DFT results

crystal & symmetry & system & theory & result \\
\hline
monoclinic ReMoO₅ & Cc, #9 & - & MACE-MPA-0 (machine-learned potential) & bulk modulus 120 GPa \\
monoclinic KInH₂O₂ & Pm, #6 & - & DFT (PBEsol) & volume 12.5 Å³/atom \\
SnSi3Ge4 & Cm & - & PET-MAD-S 1.6 (machine-learned potential) & volume 23.1 Å³/atom \\
rhombohedral HfPd₃ & R3̄m, #166 & lattice fixed to that of HfNi₃ & DFT-LDA & density of states within about 0.4 eV of the Fermi level 0.182 states/eV per atom \\